Calculated properties

Q: What does GGA-PBE give for tetragonal BaCaTi2O6 (P4/mmm, tetragonal) (P4/mmm site ordering, fraction of unlike pairs = 67%) (remark: doubtful: it includes the strain energy of another functional's geometry)?
A: The energy per atom referenced to the Fm-3m atomic arrangement is -6.846 meV per atom.

Q: What does PET-MAD-S 1.6 (machine-learned potential) give for tetragonal Cs2NaSbCl6 (P4/mmm, tetragonal) (P4/mmm site ordering, fraction of unlike pairs = 67%)?
A: The energy per atom referenced to the Fm-3m atomic arrangement is 25.91 meV per atom.